First-principles data

With r²SCAN, we obtain for Ba2K5S6Y in #12 (remark: without LO-TO splitting) a highest Γ-point phonon frequency of 296 cm-1.

With HSE, we obtain for NbSi in #62 (remark: without LO-TO splitting) a highest Γ-point phonon frequency of 446 cm-1.